Computed values

Within GGA-PBEsol, Hf2TiSnC4 (space group P3m1) is found to have an elastic constant C13 of 113.9 GPa, an elastic constant C33 of 177.6 GPa, an elastic constant C44 of 51.42 GPa, a Poisson's ratio (Hill average) of 0.357, a longitudinal speed of sound in a polycrystal of 5.206 km/s and a transverse speed of sound in a polycrystal of 2.453 km/s. Within GGA-PBEsol, ordered Sn0.25Ge0.25Si0.5O2 (space group C2/m) is found to have a long-wavelength refractive index (mean over directions) of 1.996. Within GGA-PBEsol, ordered Ca2SiSe3.5S0.5 (space group Pm) (+1.6% biaxial (100) strain at constant perpendicular cell length) is found to have a theoretical smallest direct gap of 2.337 eV. Within HSE06 hybrid DFT, YInS2 (space group R-3m) is found to have a lowest optical phonon at the zone centre (negative if imaginary) of 42.33 cm⁻¹.